DFT results

## Li2Ca8O9 (space group P-3m1, trigonal)
r2SCAN results
K_0: 113 GPa

## Ba2Ge3O8 (space group P-3, trigonal)
r2SCAN results
K_0: 86 GPa

## Ag2MnO3 (space group C2/m, monoclinic)
r2SCAN results
K_0: 140 GPa

## Pt3AlO6 (space group P2_1/m, monoclinic)
r2SCAN results
K_0: 69 GPa

## V2CrGa (space group F-43m, cubic)
r2SCAN results
K_0: 120 GPa

## LaScPd2Bi2 (space group R3m, rhombohedral)
PBEsol results
K_0: 87 GPa

## Ta8MoGa2Sn (space group P4_2/mmc, tetragonal)
r2SCAN results
K_0: 194 GPa

## ordered CdSe0.5S0.5 (space group Pmc2_1, orthorhombic)
r2SCAN results
K_0: 56 GPa

## Sr2CaGa8 (space group Immm, orthorhombic)
r2SCAN results
K_0: 53 GPa

## HfTe2 (space group R-3m, rhombohedral)
r2SCAN+D4 results
K_0: 23 GPa

## Nb3Tc4Ga2 (space group I4/mmm, tetragonal)
r2SCAN results
K_0: 226 GPa

## ZnSb2 (space group I-42d, tetragonal)
r2SCAN+rVV10 results
K_0: 44 GPa